Simulation summary

formula & space group & case & functional & result \\
\hline
Sr3NbRu2O9 & Cmmm & +2% biaxial strain in the (001) plane & MACE-MPA-0 (machine-learned potential) & elastic strain energy 7.590 meV atom⁻¹; average in-plane stress (tensile positive) 4.532 GPa \\
PbSe & - & freestanding sheet, under an in-plane biaxial strain of -1.2% & MACE-MPA-0 (machine-learned potential) & elastic strain energy 3.217 meV atom⁻¹; average in-plane stress (tensile positive) -0.917 N/m \\
Fe$_3$AlO$_6$ & R3, No. 146 & under uniaxial strain of -0.8% in the [0001] direction & SevenNet-l3i5 (machine-learned potential) & elastic strain energy 0.457 meV atom⁻¹; uniaxial stress (+ tensile, − compressive) -1.830 GPa \\
CuInSSe & Pmm2 & -1.5% uniaxial strain along [100] & DFT (PBEsol) & elastic strain energy 1.117 meV atom⁻¹; uniaxial stress (+ tensile, − compressive) -0.973 GPa \\
Mg$_3$ZnO$_4$ & R3m, No. 160 & +2% biaxial strain in (0001), no Poisson relaxation & DFT (PBE) & elastic strain energy 8.564 meV atom⁻¹; average in-plane stress (tensile positive) 7.045 GPa \\
HgPbO3 & R32 & +1% biaxial strain in the (0001) plane & DFT (r2SCAN) & elastic strain energy 1.950 meV atom⁻¹; average in-plane stress (tensile positive) 2.310 GPa \\
NaLiS$_2$ & P3m1, No. 156 & (0001)-plane biaxial strain: +1.5% & DFT (PBEsol) & elastic strain energy 2.015 meV atom⁻¹; average in-plane stress (tensile positive) 1.203 GPa \\
GeSi3C4 & Cm & +1.5% shear strain between [001] and [010] & PET-MAD-S 1.6 (machine-learned potential) & elastic strain energy 1.236 meV atom⁻¹; shear stress 2.539 GPa \\